DFT results

Q: What does r2SCAN+rVV10 give for Al0.75Sc0.25N (wurtzite), O content 12.5% of anion sites, compensating cation vacancies 4.17% of cation sites (fully relaxed, single Al34Sc12N42O6 SQS)?
A: The mean Born effective charge of Al (perpendicular to c) is 2.60 e, the mean Born effective charge of Al (along c) is 2.71 e, the mean Born effective charge of Sc (perpendicular to c) is 3.03 e, the mean Born effective charge of Sc (along c) is 3.24 e, the mean Born effective charge of N (perpendicular to c) is -2.67 e and the mean Born effective charge of N (along c) is -2.76 e.

Q: What does r2SCAN+rVV10 give for wurtzite Al0.67Sc0.33N with Mg on 2.08% of the cation sites and O on 2.08% of the anion sites (stress-free, one quasi-random Al31Sc16MgN47O cell)?
A: The mean Born effective charge of Al (perpendicular to c) is 2.63 e, the mean Born effective charge of Al (along c) is 2.76 e, the mean Born effective charge of Sc (perpendicular to c) is 3.00 e, the mean Born effective charge of Sc (along c) is 3.25 e, the mean Born effective charge of Mg (perpendicular to c) is 1.87 e and the mean Born effective charge of Mg (along c) is 2.00 e.